Computed values

[optB86b-vdW] SnCdHg2S4 (I-4, tetragonal) (remark: doubtful: it includes the strain energy of another functional's geometry): ΔE_mix vs. I-42m SnHg3S4 and I-42m SnCd3S4 = 1.466 meV/atom